When a neutral Cd vacancy (site 1 of 3) in Mg2Cd3Zn3S8 in Pm (32-atom cell, from the pure elements) is calculated with DFT-PBEsol (remark: doubtful), the formation energy is 3.99 eV.
When a neutral iridium antisite on the arsenic site in IrAsTe in P213, no. 198 (48-atom cell, from the pure elements) is calculated with DFT-r2SCAN, the formation energy is 2.81 eV.